Computed values

formula & case & method & first product's Hirshfeld charge on rhodium [e] & Br-H distance (new bond, second product) [Å] & Br–H Mayer bond order in the second product (new bond) & Hirshfeld charge of the bromine atom in the second product [e] \\
\hline
gas-phase reaction of the rhodium amidinate complex Rh(Me-amd)(CO)$_2$ with atomic bromine to form Rh(CH$_3$NC(CH$_3$)NCH$_2$)(CO)$_2$ and HBr & Me-amd: N,N'-dimethylacetamidinate & ωB97X-D3(BJ) & 0.19 & 1.42 & 0.99 & -0.10 \\